DFT results

G0W0@r2SCAN (with r2SCAN's spin-orbit coupling added) gives CdZnS2 in P-4m2, no. 115 a calculated smallest direct gap from G0W0 with spin-orbit coupling of 2.84 eV and a calculated G₀W₀+SOC gap difference Eg(direct) − Eg(fundamental) of 0.00 eV.
G0W0@r2SCAN (with r2SCAN's spin-orbit coupling added) predicts that MgZn4O5 in I4/m, no. 87 has a calculated smallest direct gap from G0W0 with spin-orbit coupling of 4.80 eV and a calculated G₀W₀+SOC gap difference Eg(direct) − Eg(fundamental) of 1.24 eV.
G0W0@r2SCAN predicts that LiVOF4 in P-1, no. 2 has a calculated smallest direct gap from G0W0 with spin-orbit coupling of 3.63 eV and a calculated G₀W₀+SOC gap difference Eg(direct) − Eg(fundamental) of 0.00 eV.
G0W0@r2SCAN (with r2SCAN's spin-orbit coupling added) predicts that Ba4Zr3O10 in I4/mmm, no. 139 has a calculated smallest direct gap from G0W0 with spin-orbit coupling of 5.44 eV and a calculated G₀W₀+SOC gap difference Eg(direct) − Eg(fundamental) of 0.21 eV.
G0W0@r2SCAN (with r2SCAN's spin-orbit coupling added) predicts that Cd2P2Se6 in R-3 has a calculated smallest direct gap from G0W0 with spin-orbit coupling of 2.58 eV and a calculated G₀W₀+SOC gap difference Eg(direct) − Eg(fundamental) of 0.20 eV.
G0W0@r2SCAN (with r2SCAN's spin-orbit coupling added) predicts that LaPSe4 in P21/m has a calculated smallest direct gap from G0W0 with spin-orbit coupling of 2.41 eV and a calculated G₀W₀+SOC gap difference Eg(direct) − Eg(fundamental) of 0.12 eV.
G0W0@r2SCAN predicts that Ca5Al2Si2N8 in Pbcn, no. 60 has a calculated smallest direct gap from G0W0 with spin-orbit coupling of 4.73 eV and a calculated G₀W₀+SOC gap difference Eg(direct) − Eg(fundamental) of 0.00 eV.
G0W0@r2SCAN (with r2SCAN's spin-orbit coupling added) gives Ag2GeTe2S in Cmc21, no. 36 a calculated smallest direct gap from G0W0 with spin-orbit coupling of 0.78 eV and a calculated G₀W₀+SOC gap difference Eg(direct) − Eg(fundamental) of 0.14 eV.